We ran DFT-r2SCAN on the (111) face of Zr6MgN [#2] and found that its work function Φ is 3.86 eV.

We ran DFT-r2SCAN on Ba24Sr7PbO32 [R3m] and found that its ρ is 5.86 g/cc, its energy relative to competing phases is 34 meV per atom and its E_coh per atom is 5.16 eV atom⁻¹.